Calculated properties

formula; space group; case; method; result; lab value
CoNiGeSi; Pmc21; -2.25% biaxial strain in the (100) plane, other dimensions held; DFT (PBE); "DOS within ~0.2 eV of E_F 0.315 states/eV per atom; energy relative to the unstrained structure 15.22 meV per atom; average in-plane stress (σ_xx + σ_yy)/2 (tensile > 0) -8.839 GPa"; -
α-manganese(II) telluride; -; +1.6% biaxial strain in the (0001) plane; DFT (LDA); "DOS within ~0.2 eV of E_F 0.743 states/eV per atom; mean magnitude of the group velocity on the Fermi surface 2.496 10⁵ m/s; highest spin moment of any atom 2.720 μB; energy relative to the unstrained structure 2.315 meV per atom; average in-plane stress (σ_xx + σ_yy)/2 (tensile > 0) 1.393 GPa"; unstrained MnTe (NiAs type, P63/mmc): ordered moment 5 μB (for Mn)